Computed values

Fe$_{5}$Be$_{5}$GaSi$_{4}$ [I4], double counting: fixed, bands: r2scan, kelvin: 600; r2SCAN+DMFT at 600 K with a fixed double counting, paramagnetic; band gap of the paramagnetic state from DMFT 0.0 eV; effective mass enhancement from dynamical mean-field theory 1.10; Sommerfeld coefficient γ per formula unit from DMFT 15.4 mJ/(mol K²); local magnetic moment at long times in dynamical mean-field theory 0.10 Bohr magnetons; largest equal-time local moment along one axis in DMFT 1.51 Bohr magnetons
WCuSi [C2/m]; r²SCAN; formation energy per atom -0.12 eV per atom
Ba4CoS5 [P4/nmm]; r²SCAN; density 4.37 g/cm^3; energy above the convex hull of competing phases 26 meV atom⁻¹; E$_{coh}$ per atom 4.78 eV per atom; N(E$_{F}$) 0.09 per eV per atom
BeGaSiP$_{3}$ [C2]; r2SCAN+rVV10; formation energy per atom -0.46 eV per atom